mTASK gives Sc2CsRbSe4 in P-6m2 (at the lattice parameters of RbCsSc2S4) a calculated energy gap of 2.51 eV. rSCAN gives Zn2HgSeTe2 in Imm2 a calculated energy gap of 0.65 eV.